| Compound | Symmetry | Case | Method | Density of states within about 0.2 eV of the Fermi level [states/eV per atom] |
|---|---|---|---|---|
| orthorhombic PtSi | Pnma | (001) surface, 14.8 Å film | rev-vdW-DF2 | 0.345 |